Calculated properties

* HoSH (No. 187): DFT (PBEsol) cell volume per atom 14.2 Å³ per atom
* B2 cobalt monosilicide, -0.5% [111] uniaxial strain: PET-OMat-S (machine-learned potential) ΔE vs. the undeformed cell 0.201 meV per atom, uniaxial stress (+ tensile, − compressive) -1.157 GPa
* Cu3RhLa4 (No. 25): DFT (PBEsol) lattice parameter a 3.949 Å, lattice parameter b 4.471 Å, c 10.68 Å, theoretical density 7.479 g/cm³, ⟨d_NN⟩ 2.822 Å
* AlIrO4 (No. 109): MACE-MPA-0 (machine-learned potential) softest optical mode frequency at q = 0 (negative if unstable) 137.4 cm^-1
* ReTa3S8 (No. 187), +1.5% biaxial strain parallel to (0001): rev-vdW-DF2 D(E) averaged from about 0.4 eV below to about 0.4 eV above E_F 0.617 states/eV per atom, ΔE vs. the undeformed cell 6.311 meV per atom, average in-plane normal stress (+ tensile, − compressive) 3.688 GPa
* BaSiV2O8 (No. 164): DFT (PBEsol) bulk modulus K 87 GPa
* Ag2LuMg (No. 123): PET-OMat-S (machine-learned potential) C44 34.55 GPa, VRH Poisson's ratio 0.330, polycrystalline P-wave velocity 3.312 km/s, transverse acoustic velocity v_T in polycrystalline form 1.667 km/s, elastic Debye temperature θ_D 202.6 K
* RbLi2BrCl2 (Immm), -1.6% uniaxial strain along [010]: hybrid DFT (HSE06) computed minimum direct energy gap 6.173 eV